Calculated properties

Calculations on Fe substituting for Si (Fe$_{\mathrm{Si}}$) in low quartz (silicon dioxide) (ground-state configuration in each charge state) with HSE06 hybrid DFT (remark: not checked against measurements) yield a ΔV$_{rel}$ (q = -1, E$_F$ = E$_V$) of 14.3 Å^3 and a relaxation volume in charge state -1 with the Fermi level at the conduction band minimum of -2.5 Å^3.
Calculations on the Se + Ag system (two neutral atoms in free space) (lowest-energy state found, with respect to the isolated atoms) with scalar-relativistic r²SCAN (remark: not checked against measurements) yield an interatomic potential at 0.3 Å of 9748.3 eV, an interatomic potential at 0.35 Å of 6548.4 eV, an interatomic potential at 0.4 Å of 4624.5 eV, an interatomic potential at 0.45 Å of 3288.5 eV, an interatomic potential at 0.5 Å of 2341.0 eV and an interatomic potential at 0.6 Å of 1282.3 eV.
With r2SCAN meta-GGA, we obtain for an H atom (neighbours In at 1.76 Å (which has 5 O); nearest O at 2.57 and 2.78 Å) at an O vacancy holding two H (charge 0; as two H on metals; the missing O was bonded to 2 Ga and 1 Zn; nearest metals Ga at 1.7 Å, Ga at 1.9 Å, Zn at 3.4 Å, In at 3.9 Å and Ga at 4.1 Å) in amorphous InGaZnO4 of low density (5.24 g/cm³) (remark: such values missed their lab check, which had only other elements; a learned potential made the glass) a ²H NMR quadrupolar coupling parameter C_Q of 0.057 MHz and an asymmetry parameter of the nuclear quadrupole interaction of 0.06.
Calculations on the reaction RuCp2 → C10H9Ru* + H* (by C-H scission, with the H going to the surface's N; RuCp2 = bis(cyclopentadienyl)ruthenium) at a full inhibitor layer of butanethiol (bound by BuSH → C4H9S* + ½ H2; 5.6 per nm²) on bare TiN(100) (1.78 nm² cell, gas at 10 Pa) with transition-state theory on optB88-vdW//r²SCAN+rVV10 (remark: not checked against measurements; from a constrained structure, not a true saddle; the final products' energy is unknown; the inhibitors move aside, over an unknown barrier; the reference layer relaxed to a lower form; with estimated vibrations) yield a log10 of net reaction events per site per second at 150 °C, disregarding competing reactions of -71.9, a log10 of net reaction events per site per second at 250 °C, disregarding competing reactions of -58.1 and a log10 of net reaction events per site per second at 350 °C, disregarding competing reactions of -48.7.
With DFT-LDA, we obtain for polar orthorhombic (Pca21) ZrO$_2$ with Si on 6.25% of the cation sites (zero external stress, one Zr$_{30}$Si$_2$O$_{64}$ SQS supercell, one domain, index 1 for the long axis and 3 for the polar axis, pointing along P relative to fluorite) (remark: not checked against measurements; uncertain, as one strain is very soft) a piezoelectric coefficient d$_{33}$ of -3.0 pm/V, a piezoelectric coefficient d$_{31}$ of -1.4 pm/V, a piezoelectric coefficient d$_{32}$ of -2.7 pm/V, a piezoelectric coefficient d$_{15}$ of -3.8 pm/V and a piezoelectric coefficient d$_{24}$ of 13.6 pm/V.
Calculations on the reaction Ru(EtCp)2* → Ru(EtCp)* + (EtCp)* on Ru(0001) precovered with 3.8 NH per nm² (1.59 nm² surface supercell) with rev-vdW-DF2 (remark: this method missed its lab check on clean surfaces' barriers; a lower path, on which other bonds change too, may exist; the path may rise further; only an estimate, as no saddle converged) yield an E$_a$ from the adsorbed reactant of 1.94 eV and a saddle-point energy with respect to the gaseous reactant of 0.97 eV.
Calculations on a Si atom (bonded to 4 O at 1.57 to 1.81 Å; 0.0 Å from the defect's centre; 4.0 Å into the amorphous SiO2 from the interface) at a Si dangling bond (backed by three O) (charge +1; 4.0 Å into the amorphous SiO2 from the interface) in a stack of SiO2 on Si0.75Ge0.25(110) strained to Si with HSE06 hybrid DFT (remark: one small model of the interface; atoms move off their sites) yield an IAO atomic charge of silicon in the electronic ground state of 1.84 e.
With rev-vdW-DF2//r²SCAN+rVV10, we obtain for HBr on bare tetragonal rutile SnO$_2$(110) (coverage 0.78 per nm², reacted: split into Br (on Sn) and H (on O), 1 Br-H bond opened) (remark: not checked against measurements; depends on the slab's thickness) a reactive adsorption energy from the gas (negative if exothermic) of -2.26 eV.
With DFT (PBEsol), we obtain for the Ruddlesden-Popper phase Sr$_5$Ti$_4$O$_{13}$ ((001) film clamped to the lattice of SrRuO3, space group Cc, the ideal Ruddlesden-Popper cell's axes a ≤ b, single domain at 0 K and fixed strain) (remark: the same calculation in r2SCAN+rVV10 missed its lab check; functionals disagree on whether it's polar; the cell is polar, so this may be a frozen ferroelectric's response; its symmetry isn't settled) a Tr(ε$_{static}$)/3 of 264, a static out-of-plane permittivity of 48.3, a total (electronic + ionic) dielectric constant along a of 373, a zero-frequency dielectric constant for E ∥ b of 373 and a static dielectric tensor component ε$_{cc}$ of 48.3.
With ωB97M(2)//PBE0-D3(BJ), we obtain for the gas-phase reaction W(NEtMe)6 → WH(NEtMe)5 + MeN=CHMe (remark: not checked against measurements) an enthalpy of activation, ΔH‡, at T = 298 K for one step of 253.4 kJ mol⁻¹.
With ωB97X-D3(BJ), we obtain for the gas-phase addition pathway from MoOCl$_3$ + H$_2$ to MoH(OH)Cl$_3$ an entropy of reaction at 298 K and 1 bar of -118.8 J/(mol K) and a ΔZPE of reaction of 21.1 kJ mol⁻¹.
With ωB97M-V/C-PCM//B3LYP-D4, we obtain for the transformation of H$_2$O plus SiCl(OH)(OSiH$_3$)$_2$ into HCl plus Si(OH)$_2$(OSiH$_3$)$_2$ under aqueous conditions (undissociated solutes at 1 mol L⁻¹ in pure water, no explicit solvent molecules) (remark: checked against only a few measurements) a ΔG$_{rxn}$ at 25 °C of -18.8 kJ mol⁻¹.
Calculations on La interstitial migration in c-silicon (path: the lowest for long-range travel, charge +3) with HSE06 hybrid DFT (remark: a change of spin could lower the barrier; the same calculation in r2SCAN missed its lab check) yield a migration volume (positive if pressure raises the barrier) of 0.0 Å^3, a rate of change of the diffusion barrier with equibiaxial tensile strain in the (001) plane, lowest value over orientations of -48 meV/%, a maximum ∂E$_m$/∂ε$_{biax}$ over orientations, (001) plane, tensile strain positive of 24 meV/%, a minimum strain derivative of the migration barrier over orientations, uniaxial stress along [110] (tensile strain positive) of -93 meV/% and a highest change in migration barrier per unit tensile strain over all orientations, uniaxial stress along [110] of 53 meV/%.
With HSE06 hybrid DFT, we obtain for a K interstitial defect (K$_{\mathrm{i}}$) in zincblende GeSi (No. 216) a closest potassium–silicon distance, charge state +1 of 2.58 Å.
With DFT (PBEsol), we obtain for the H adatom on the (100) surface of cubic copper (Cu) (No. 225) ((9 $\bar{1}$ 1) vicinal without reconstruction, 11.4 Å wide terraces separated by steps running along [011], step-bound H with bonds to 2 edge Cu and 2 terrace Cu, H–H spacing 7.6 Å along the step) (remark: converged only to about 0.04 eV) a work-function shift Δφ with respect to the clean surface of -0.01 eV.
With PBEsol ΔSCF on r²SCAN geometries, we obtain for an O atom (bonded to 3 Al at 1.85 to 2.10 Å and 1 W at 2.11 Å; 2.1 Å into the amorphous Al2O3 from the electrode's outer plane) in a stack of amorphous Al$_2$O$_3$ film with W(110) top and bottom electrodes and 6.2 × 10¹⁴ cm⁻² of extra oxygen (remark: atoms' shifts narrowly missed their lab check; one small model of the interface; the stack has a lower, rebuilt form; the shift's zero is unsure by a few tenths of an eV) an oxygen 1s binding energy minus its average over the amorphous Al$_2$O$_3$ region 3 to 5.5 Å away from the metal of -0.84 eV, an initial-state contribution to the O 1s core-level shift relative to the mean line in the amorphous Al$_2$O$_3$ at 3 to 5.5 Å from the metal of 0.26 eV and a final-state screening component of the O 1s XPS shift relative to the mean line 3–5.5 Å into the amorphous Al$_2$O$_3$ from the metal of -1.10 eV.
With ωB97M-V//ωB97X-D3(BJ), we obtain for gaseous BiI⁻ (doublet, anion of: bismuth monoiodide) (remark: a ground state's spin is unsure) a quartet-state electronic energy with respect to the doublet state of 0.17 eV.
With DFT-LDA, we obtain for monoclinic (P21/c) ZrO2 with Gd on 18.8% of the cation sites and compensating vacancies on 4.69% of the O sites (stress-free, one quasi-random Zr26Gd6O61 cell) (remark: not checked against measurements) a shortest edge length of the pseudo-cubic unit cell of 5.168 Å, an intermediate pseudocubic lattice constant of 5.196 Å and a largest pseudocubic lattice parameter of 5.291 Å.
Calculations on the gas-phase ligand exchange SiCl4 + Al(N(CH3)2)3 → SiCl3N(CH3)2 + Al(N(CH3)2)2Cl with PBE0-D3(BJ)//ωB97X-D3(BJ) (remark: not checked against measurements) yield an enthalpy of the singlet transition state relative to the separated reactants at 298 K of 7.1 kJ mol⁻¹.
With scalar-relativistic r²SCAN, we obtain for the P + Zn system (two neutral atoms in free space) (unrestricted formalism, lowest electronic state obtained) a number of spin-up minus spin-down electrons with the atoms 1.8 Å apart of 1, a number of spin-up minus spin-down electrons with the atoms 2 Å apart of 1 and a number of spin-up minus spin-down electrons with the atoms 2.2 Å apart of 3.
With r2SCAN meta-GGA, we obtain for HfO$_2$ in space group Pca2₁ (No. 29) ((001) film, equibiaxial strain +2%, single domain, long axis labelled 1, polarization axis labelled 3 with its sense taken from the fluorite parent) (remark: not checked against measurements) an elastic stiffness coefficient c44 (Voigt notation) of 91 GPa, an elastic stiffness coefficient c55 (Voigt notation) of 69 GPa and an elastic stiffness coefficient c66 (Voigt notation) of 111 GPa.
Calculations on the reaction Ga (adatom) + Si (top layer) → Ga (top layer) + Si (adatom) (an adatom's exchange into the top layer) on adsorbate-free Si(001)-(2×1) strained biaxially by −3.0% in the surface plane (surface cell area 2.22 nm²) with transition-state theory on HSE06-D3(BJ)//r²SCAN+rVV10 (remark: not checked against measurements; a bare dimer is flat rather than buckled in some state; a structure isn't fully relaxed) yield a lg(k/s⁻¹) at 400 °C of 3.7, a lg(k/s⁻¹) at 600 °C of 5.8, a lg(k/s⁻¹) at 800 °C of 7.2 and a lg(k/s⁻¹) at 1000 °C of 8.1.
Calculations on acetic acid adsorbed on hydroxylated anatase TiO2(001), with 4.7 terminal OH per nm² (non-dissociative adsorption, θ = 0.78 nm⁻²) with r²SCAN+rVV10 (remark: the real surface's reconstruction is left out) yield an adsorption-induced deformation energy of the surface of 0.24 eV, an adsorbate deformation energy of 0.09 eV, an interaction energy between the deformed adsorbate and the deformed surface of -1.20 eV and a non-local van der Waals contribution to the adsorption energy of -0.17 eV.
Calculations on the ligand transfer F* + TiCl4 → Cl* + TiFCl3, which hands Cl to a top Zn atom (originally bonded to 4 F and 1 O) on fluorine-passivated wurtzite ZnO(10$\bar{1}$0) with 11.9 fluorine atoms per nm² (surface unit cell of 1.34 nm²) with ωB97M-V//r²SCAN+rVV10 (remark: r2SCAN+rVV10 missed its lab check on barriers; a higher saddle may lie on the way; a ligand has nearly transferred in the adsorbed state; a lower path may exist; the barrier may be largely the molecule's release from another site; the saddle covers only part of the step; the surface is metastable, as it has a lower form) yield an E$_a$ from the adsorbed state of 0.90 eV.
Calculations on V_O near the a-HfO$_2$/a-Al$_2$O$_3$ interface (5.5 Å into the amorphous HfO2 from interface 1, total charge +1, reaction: H in the O vacancy → the vacancy + H on a nearby anion) with HSE06 hybrid DFT (remark: one path at one site in one model; not checked against measurements) yield a forward energy barrier of 3.04 eV, an energy of the transition state relative to the final state of 1.03 eV and an energy of reaction (final minus initial state) of 2.01 eV.
With LAK on r²SCAN geometries, we obtain for an O atom (bonded to 1 In and 2 Ga; 3.73 Å from the defect) at an O vacancy holding one H (charge -1; as H on metal; the missing O was bonded to 2 In and 2 Ga; nearest metals In at 1.5 Å, Zn at 1.7 Å, In at 2.3 Å, Ga at 2.8 Å and Ga at 3.7 Å) in a-In–Ga–Zn–O with cation ratio In:Ga:Zn = 4:2:3 (remark: such values missed their lab check; a learned potential made the glass; metals trap two of the electrons, and in HSE06 such forms are almost never as stable as charge +1; the sign means little, as η is near 1) a ¹⁷O quadrupole coupling C_Q (eQV_zz/h) of 2.97 MHz.
Calculations on the reaction Mo(N(CH3)2)4* → Mo(N(CH3)2)3* + N(CH3)2* on Mo(110) precovered with 4.6 O per nm² (1.75 nm² surface supercell) with RPBE//rev-vdW-DF2 (remark: the barrier may be too high, as the path starts above the reactants' lowest state; the saddle has no imaginary mode on a rigid slab) yield an E$_a$ from the adsorbed reactant of 0.45 eV, a saddle-point energy with respect to the gaseous reactant of 0.38 eV and a difference in gas-referenced transition-state energy between the covered and clean surfaces (covered − clean) of 0.90 eV.
Calculations on the first transition state in the aqueous cleavage of the Si-O bond of SiH3-OH by F⁻ (3 further explicit waters, etchant at 1 mol/L, associative path; at this point: Si-F forms) with ωB97M-V/SMD//B3LYP-D4 yield a WBI(Si–O_leaving) of 0.74, an IAO partial charge of the central Si of 1.04 e, a charge of the departing O atom in the intrinsic atomic orbital basis of -0.93 e and a Si-F Wiberg bond order (forming bond) of 0.18.
Calculations on outward H diffusion at NiSi(111) (Ni/Si termination) (axes b < a < c, the most weakly bound atom of an adsorbed layer of 10.4 H atoms/nm² (8 per cell), with the others left on the surface, from its most stable site up to 2.15 Å deep to that on the surface, no tunneling) with RPBE + harmonic transition-state theory on rescaled rev-vdW-DF2 geometries and vibrations (remark: not checked against measurements) yield a base-10 logarithm of the rate constant in s⁻¹ at 200 °C of 12.3, a base-10 logarithm of the rate constant in s⁻¹ at 300 °C of 12.4 and a base-10 logarithm of the rate constant in s⁻¹ at 400 °C of 12.6.
With r²SCAN+rVV10, we obtain for the reaction O-H* + Hf(MeCp)2Me(OMe) → O-Hf(MeCp)2(OMe)* + CH4 (Hf(MeCp)2Me(OMe) = methoxo(methyl)bis(methylcyclopentadienyl)hafnium) on beta-Si$_3$N$_4$ (0001) with 6.0 OH and 6.0 NH groups per nm² (1.50 nm² surface unit cell) (remark: not checked against measurements; the slab has a lower form) a ΔE$_{rxn}$ (separated reactants → adsorbed products) of -2.54 eV, a net reaction energy with reactants and products at infinite separation of -2.36 eV, a ΔE, separated reactants → separated products, annealed surface of -2.47 eV and an E$_{des}$ of the gaseous product of 0.18 eV.
Calculations on one added water molecule (whole or as two hydroxyls) in amorphous Ga-Zn oxide (Ga:Zn = 1:5) (at a site beside a void where it rests at charge 0 as two hydroxyls, with O bonded to Zn at 1.94 Å, Zn at 2.01 Å, Zn at 2.36 Å, and O bonded to Zn at 2.12 Å, Zn at 2.13 Å, Zn at 2.14 Å) with HSE06 (relaxed in HSE06) (remark: a learned potential made the glass; not checked against measurements, and a related check on crystals missed; one site in one model) yield an energy difference ΔE (two hydroxyls minus intact molecule) of -0.76 eV.
Calculations on the reaction HfCp(NMe2)3 → Hf(C5H5)(NMe2)2* + NMe2* (HfCp(NMe2)3 = (cyclopentadienyl)tris(dimethylamido)hafnium) at a full inhibitor layer of pyrrole (bound by pyrrole → C4H4N* + ½ H2; 4.7 per nm²), less one molecule per cell, on W (110), bare (1.48 nm² surface unit cell) with r²SCAN+rVV10 (remark: not checked against measurements; from a constrained structure, not a true saddle; the inhibitors move aside, over an unknown barrier) yield a ΔE$_{TS}$ (vs. separated reactants) of 1.67 eV, an activation barrier relative to the adsorbed state of 2.86 eV and a ΔE$_{TS}$, inhibited minus uninhibited surface, each at its best site of 4.64 eV.